DFT results

r2SCAN run on RhCu (Pmmn, No. 59) finished: mean Bader basin volume (Rh) = 14.6 Å³, mean Bader basin volume (Cu) = 11.1 Å³
r2SCAN run on VPd5Au2 (Pbam, No. 55) finished: mean Bader basin volume (V) = 10.2 Å³, mean Bader basin volume (Pd) = 15.5 Å³, mean Bader basin volume (Au) = 17.8 Å³
r2SCAN run on LaMg5Zn2 (Immm) finished: mean Bader basin volume (La) = 27.6 Å³, mean Bader basin volume (Mg) = 12.5 Å³, mean Bader basin volume (Zn) = 46.1 Å³
r2SCAN run on SrMgPtZn2 (Imm2) finished: mean Bader basin volume (Sr) = 19.1 Å³, mean Bader basin volume (Mg) = 7.5 Å³, mean Bader basin volume (Pt) = 32.9 Å³, mean Bader basin volume (Zn) = 23.2 Å³
r2SCAN run on LaScSn (I4/mmm) finished: mean Bader basin volume (La) = 27.8 Å³, mean Bader basin volume (Sc) = 17.8 Å³, mean Bader basin volume (Sn) = 43.4 Å³
r2SCAN run on La6Au2N (P21/c, No. 14) finished: mean Bader basin volume (La) = 29.2 Å³, mean Bader basin volume (Au) = 37.3 Å³, mean Bader basin volume (N) = 15.2 Å³
r²SCAN+U run on CrRhTiO6 (P42nm, No. 102) finished: mean Bader basin volume (Cr) = 7.0 Å³, mean Bader basin volume (Rh) = 10.6 Å³, mean Bader basin volume (Ti) = 6.8 Å³, mean Bader basin volume (O) = 11.2 Å³
r²SCAN+U run on Cs2VF4 (I4/mmm, No. 139) finished: mean Bader basin volume (Cs) = 33.1 Å³, mean Bader basin volume (V) = 10.3 Å³, mean Bader basin volume (F) = 14.5 Å³
r2SCAN run on TaPt (P4/mmm) finished: mean Bader basin volume (Ta) = 13.4 Å³, mean Bader basin volume (Pt) = 18.8 Å³
r2SCAN run on LaMg6Ag6 (Immm, No. 71) finished: mean Bader basin volume (La) = 26.2 Å³, mean Bader basin volume (Mg) = 9.8 Å³, mean Bader basin volume (Ag) = 30.0 Å³
r2SCAN run on AcMgOsO6 (P312) finished: mean Bader basin volume (Mg) = 4.5 Å³, mean Bader basin volume (Ac) = 22.6 Å³, mean Bader basin volume (Os) = 9.4 Å³, mean Bader basin volume (O) = 14.8 Å³
r2SCAN run on V3Al2C (P4132, No. 213) finished: mean Bader basin volume (V) = 11.0 Å³, mean Bader basin volume (Al) = 12.4 Å³, mean Bader basin volume (C) = 11.2 Å³
r²SCAN+rVV10 run on CuC10N2H8Cl4 (P-1, No. 2) finished: mean Bader basin volume (N) = 12.0 Å³, mean Bader basin volume (H) = 5.8 Å³, mean Bader basin volume (Cu) = 10.7 Å³, mean Bader basin volume (C) = 10.1 Å³, mean Bader basin volume (Cl) = 30.1 Å³
r2SCAN run on Ba3LaTc2O9 (P63/mmc, No. 194) finished: mean Bader basin volume (Ba) = 23.7 Å³, mean Bader basin volume (La) = 17.7 Å³, mean Bader basin volume (Tc) = 9.7 Å³, mean Bader basin volume (O) = 13.9 Å³
r2SCAN run on HfZrCS (P63mc) finished: mean Bader basin volume (Hf) = 12.2 Å³, mean Bader basin volume (Zr) = 12.8 Å³, mean Bader basin volume (C) = 14.7 Å³, mean Bader basin volume (S) = 21.0 Å³
r²SCAN+rVV10 run on RbScGeS3 (P21/m, No. 11) finished: mean Bader basin volume (Rb) = 27.2 Å³, mean Bader basin volume (Sc) = 10.0 Å³, mean Bader basin volume (Ge) = 17.2 Å³, mean Bader basin volume (S) = 30.9 Å³
r²SCAN+rVV10 run on NaAsI4 (C2/c, No. 15) finished: mean Bader basin volume (Na) = 10.0 Å³, mean Bader basin volume (As) = 19.3 Å³, mean Bader basin volume (I) = 47.8 Å³
r2SCAN run on BiOF (Pnma) finished: mean Bader basin volume (Bi) = 17.8 Å³, mean Bader basin volume (O) = 13.9 Å³, mean Bader basin volume (F) = 13.1 Å³
r2SCAN run on GdZn3 (Cmcm) finished: mean Bader basin volume (Gd) = 18.5 Å³, mean Bader basin volume (Zn) = 18.2 Å³
r²SCAN+rVV10 run on KReOBr4 (C2/m, No. 12) finished: mean Bader basin volume (K) = 19.9 Å³, mean Bader basin volume (Re) = 12.9 Å³, mean Bader basin volume (O) = 12.8 Å³, mean Bader basin volume (Br) = 33.5 Å³
r2SCAN run on Rb2NaAl3F12 (P21/m, No. 11) finished: mean Bader basin volume (Rb) = 26.6 Å³, mean Bader basin volume (Na) = 7.9 Å³, mean Bader basin volume (Al) = 3.0 Å³, mean Bader basin volume (F) = 14.3 Å³
r²SCAN+U run on RbLiPuBr5 (C2/c, No. 15) finished: mean Bader basin volume (Rb) = 30.7 Å³, mean Bader basin volume (Li) = 4.0 Å³, mean Bader basin volume (Pu) = 21.6 Å³, mean Bader basin volume (Br) = 45.0 Å³
r²SCAN+U run on Li2PbPuCl8 (P-1, No. 2) finished: mean Bader basin volume (Li) = 3.8 Å³, mean Bader basin volume (Pb) = 25.0 Å³, mean Bader basin volume (Pu) = 18.2 Å³, mean Bader basin volume (Cl) = 35.6 Å³
r²SCAN+rVV10 run on La4SnSb2 (I-42d, No. 122) finished: mean Bader basin volume (La) = 25.8 Å³, mean Bader basin volume (Sn) = 42.2 Å³, mean Bader basin volume (Sb) = 41.8 Å³